Simulation summary

According to r2SCAN meta-GGA, a (20-1) slab of Cu₂TiTe₃ (#12) has a surface energy per unit area of 0.13 J m-2. According to r2SCAN meta-GGA, a (001) slab of Ho₃Cu₇Si₄ (#12) has a surface energy per unit area of 1.39 J m-2. At the r2SCAN meta-GGA level, the (11-1) surface of Hg12Cd11AuO24 (C2/m) shows a surface energy per unit area of 0.58 J m-2. According to r2SCAN+rVV10, the (101) surface of Ag2HgSnSeS3 (P1) has a surface energy per unit area of 0.44 J m-2. According to r2SCAN meta-GGA, a (10-14) slab of AgTaO₃ (#167) has a surface energy per unit area of 1.00 J m-2. According to r2SCAN meta-GGA, the (112) surface of MgAg2Au (I4/mmm) has a surface energy per unit area of 0.94 J m-2. At the r2SCAN meta-GGA level, the (010) surface of Ga7BN8 (Cm) shows a surface energy per unit area of 2.28 J m-2. At the r2SCAN+rVV10 level, a (230) slab of wurtzite-stannite Li₂CdGeS₄ shows a surface energy per unit area of 0.44 J m-2. According to r2SCAN meta-GGA, the (110) surface of Zn2Ti3O8 (P4332) has a surface energy per unit area of 0.76 J m-2. According to r2SCAN meta-GGA, the (20-21) surface of SrMg5 (P6/mmm) has a surface energy per unit area of 0.73 J m-2. According to r2SCAN meta-GGA, a (100) slab of MgNiSi₂ (#11) (spin polarization neglected) has a surface energy per unit area of 1.14 J m-2. According to r2SCAN meta-GGA, a (110) slab of Fe₂GeO₄ (#227) (remark: may be polar) has a surface energy per unit area of 0.76 J m-2. At the r2SCAN meta-GGA level, a (031) slab of Ca₆Ag₂Al (#71) (remark: perhaps lowered by a distortion) shows a surface energy per unit area of 0.67 J m-2. According to DFT (PBEsol), a (10-14) slab of geikielite (MgTiO₃) has a surface energy per unit area of 1.06 J m-2. At the r2SCAN meta-GGA level, a (0001) slab of Ge₃Te₄ (#166) shows a surface energy per unit area of 0.06 J m-2. At the r2SCAN meta-GGA level, a (331) slab of MgCu2-type SrAl₂ (#227) shows a surface energy per unit area of 0.77 J m-2. According to r2SCAN meta-GGA, a (001) slab of Ni₂Pt₃ (#139) has a surface energy per unit area of 1.79 J m-2. According to r2SCAN+rVV10, a (110) slab of Ag₂BeGeSe₄ (#121) (remark: may be polar) has a surface energy per unit area of 0.48 J m-2. At the r2SCAN meta-GGA level, a (10-12) slab of Zr₈Sn₄CN₃ (#164) (remark: perhaps lowered by a distortion) shows a surface energy per unit area of 1.49 J m-2. According to r2SCAN meta-GGA, the (130) surface of Sr3CuGa2 (C2/c) has a surface energy per unit area of 0.56 J m-2. According to r2SCAN+rVV10, a (001) slab of MgHgCd₂Se₄ (#121) has a surface energy per unit area of 0.59 J m-2. According to r2SCAN meta-GGA, the (1-20) surface of Ba17MnCr12S36 (P1) has a surface energy per unit area of 0.60 J m-2. According to r2SCAN meta-GGA, a (211) slab of Ni₅Rh₄ (#139) has a surface energy per unit area of 2.33 J m-2. At the r2SCAN meta-GGA level, a (10-11) slab of Zr₆NiAl₂ (#189) (spin polarization neglected) shows a surface energy per unit area of 1.92 J m-2. According to r2SCAN meta-GGA, a (107) slab of MoSi2-type Hf₂Cu (#139) has a surface energy per unit area of 2.09 J m-2. At the r2SCAN+rVV10 level, the (110) surface of ScRh3B (Pm-3m) shows a surface energy per unit area of 2.59 J m-2. At the r2SCAN+rVV10 level, a (201) slab of ThSc₃P₄ (#65) shows a surface energy per unit area of 0.97 J m-2. According to r2SCAN meta-GGA, a (111) slab of MnFe (#51) (remark: perhaps lowered by a distortion) has a surface energy per unit area of 1.68 J m-2. At the r2SCAN+rVV10 level, the (100) surface of In5As3Se3 (Pmm2) shows a surface energy per unit area of 0.60 J m-2. According to r2SCAN+rVV10, the (118) surface of ZrGa2 (I41/amd) has a surface energy per unit area of 1.64 J m-2. At the r2SCAN meta-GGA level, the (219) surface of Ti2Ta3Mo4 (I4/mmm) shows a surface energy per unit area of 2.81 J m-2. At the r2SCAN meta-GGA level, a (101) slab of Y₂Ni₉Ga (#65) shows a surface energy per unit area of 2.01 J m-2.